Simulation summary

Task: estimate the RPBE result for a Si dangling bond (backed by three Si) near the interface of Si2N2O on Si(001) (1.0 Å into the Si from interface 2, total charge 0, reaction: Si-H + H′2 → Si-H′ + HH′) (remark: one path at one site in one model; the same calculation in HSE06 missed its lab check).
Answer: forward reaction barrier 1.70 eV, E_TS − E_FS 1.70 eV and reaction energy 0.00 eV

Q: What does r2SCAN+rVV10 give for a Ga dangling bond back-bonded to three N atoms near the Al2O3/Al0.25Ga0.75N(0001) interface (0.9 Å into the Al0.25Ga0.75N from interface 1, the Ga face, (0001), of Al0.25Ga0.75N against Al2O3, total charge 0, reaction: Ga• + H2 → Ga-H + H) (remark: one path at one site in one model; not checked against measurements)?
A: The forward reaction barrier is 0.62 eV, the E_TS − E_FS is 0.07 eV and the reaction energy is 0.55 eV.

Q: What does HSE06 give for a regular Hf-O bond near the interface of orthorhombic Hf0.5Zr0.5O2(100) on amorphous SiO2 (0.2 Å into the orthorhombic Hf0.5Zr0.5O2 from interface 1, total charge 0, reaction: Hf-O + H2 → Hf-H + H-O) (remark: one path at one site in one model; not checked against measurements)?
A: The forward reaction barrier is 2.28 eV, the E_TS − E_FS is 1.88 eV and the reaction energy is 0.40 eV.

Q: What does HISS give for an O vacancy near the interface of Al2O3 on GaN(0001) (0.8 Å into the amorphous Al2O3 from interface 1, the Ga face, (0001), of GaN against Al2O3, total charge +2, reaction: H in the O vacancy + H on a nearby anion → the vacancy + H2) (remark: one path at one site in one model; not checked against measurements)?
A: The forward reaction barrier is 1.85 eV, the E_TS − E_FS is 0.60 eV and the reaction energy is 1.25 eV.

Q: What does r2SCAN+rVV10 give for N_2O≡Si dangling bond near the Si(001)/Si4O5N2 interface (1.9 Å into the amorphous Si4O5N2 from interface 1, total charge 0, reaction: Si-H + H2O → Si-OH + H2) (remark: one path at one site in one model; not checked against measurements)?
A: The forward reaction barrier is 1.81 eV, the E_TS − E_FS is 2.41 eV and the reaction energy is -0.61 eV.

Q: What does HISS give for O vacancy near the amorphous HfO2/amorphous InGaZnO4 interface (2.4 Å into the amorphous InGaZnO4 from interface 1, total charge +1, reaction: H in the O vacancy → the vacancy + H on a nearby anion) (remark: one path at one site in one model; not checked against measurements)?
A: The forward reaction barrier is 1.47 eV.

Task: estimate the r2SCAN result for an O₂Si≡Si• centre near the SiO2/Si(110) interface (1.4 Å into the amorphous SiO2 from interface 1, total charge 0, reaction: Si-H → bare Si + H in a nearby bond) (remark: one path at one site in one model; the bonds that change differ from those named; a lower spin state wasn't relaxed; the same calculation in HSE06 missed its lab check).
Answer: forward reaction barrier 3.09 eV and E_TS − E_FS 0.56 eV

Task: estimate the HSE06 result for an unsaturated bond on a Ge atom bonded to three other Ge atoms, close to the interface of GeO2 on Ge(001) (1.5 Å into the Ge from interface 2, total charge +1, reaction: Ge-H + H in a bond of the channel → bare Ge + H2) (remark: one path at one site in one model; an end point may not be fully relaxed; more than one step, with one saddle converged; not checked against measurements).
Answer: forward reaction barrier 0.79 eV